Calculated properties

With HISS, we obtain for vacant O site near the boundary between non-crystalline HfO2 and non-crystalline SiO2 (0.3 Å into the amorphous HfO2 from interface 1, at a site bonded to 1 Hf + 1 Si) (remark: one site in one model; shallow levels aren't counted; a lower structure may be missing) a q(E_F = E_VBM), a-HfO2 of 2 e and a q(E_F = E_CBM), a-HfO2 of 0.00 e. With a collision-limit estimate on CCSD(T)//PBE0-D3(BJ), we obtain for the gas-phase reaction AlMe2(GeH3) → AlMe2 + GeH3 (remark: not checked against measurements) a log₁₀ of the upper-bound high-pressure-limit rate coefficient in s⁻¹ at 200 °C of -15.7, a log₁₀ of the upper-bound high-pressure-limit rate coefficient in s⁻¹ at 300 °C of -10.1 and a log₁₀ of the upper-bound high-pressure-limit rate coefficient in s⁻¹ at 400 °C of -6.1.